At the HSE06 hybrid DFT level, As1 Bi3 Pd4 Sr2 in #115 shows a computed energy gap including spin-orbit interaction of 0.00 eV.